Computed values

Formula; Symmetry; Method; Density of states at the Fermi level [per eV per atom]
tetragonal Nb₆VNi; I4/mmm; DFT (r2SCAN); 0.89